Simulation summary

Crystal & Symmetry & Case & Theory & Remark & Theoretical band gap [eV] \\
\hline
Nb3Ru2Mo2 & R-3m & - & HISS & - & 0.0 \\
Ba$_{2}$LuWO$_{6}$ & P4/mmm, #123 & - & r2SCAN meta-GGA & - & 0.0 \\
orthorhombic C₆H₁₈AlCl₃N₂ & Pnma, No. 62 & uniaxially strained by +1% along [100] & r²SCAN+D3(BJ) & - & 6.6 \\
Sb$_{2}$Si$_{3}$S$_{9}$ & P6$_{3}$/m, #176 & biaxial ε$_{∥}$ = +1%, (0001) plane & DD-PBE0 & - & 2.9 \\
SrSbAsO6 & P-31c & - & HSEsol & - & 4.9 \\
C$_{5}$H$_{3}$Cl$_{2}$HgI$_{2}$Bi & C2/c, #15 & - & HSE06+D3(BJ) & - & 2.3 \\
NaClF & I4/mmm, #139 & biaxial ε$_{∥}$ = +1.6%, (110) plane & SCAN & - & 2.4 \\
CeY$_{2}$In$_{3}$ & P4/mmm, #123 & - & HSE06 hybrid DFT & - & 0.0 \\
EuAgTeF & P4/nmm, #129 & uniaxial strain ε = +3% along [110] & HSE06 hybrid DFT & - & 1.9 \\
L12 TiIr$_{3}$ & Pm$\bar{3}$m, #221 & at 2 GPa & TPSS & - & 0.0 \\
Li$_{2}$GeTe$_{3}$ & P1, #1 & - & HSE12 & - & 1.2 \\
Ba$_{2}$SrZn$_{3}$In$_{9}$ & Fmm2, #42 & - & HSE06 hybrid DFT & - & 0.0 \\
LuInCu$_{2}$Te$_{4}$ & P2/m, #10 & - & r2SCAN meta-GGA & - & 0.2 \\
PtZr3Se6Te2 & P3m1 & at 4.5 GPa & HSE06 hybrid DFT & - & 0.0 \\
Lu$_{2}$ScAuO$_{6}$ & P$\bar{1}$, #2 & - & mBJ & - & 2.8 \\
Pb2CdSnS4 & P4mm & +1.5% biaxial strain in the (001) plane & r2SCAN meta-GGA & doubtful: the gap is so narrow that the bands may be crossed or inverted & 0.1 \\